Crystal; Case; Theory; ω_max(Γ) of the simulation cell [cm^-1]
MgO; two-dimensional (2D) nanosheet; SevenNet-l3i5 (machine-learned potential); 640.7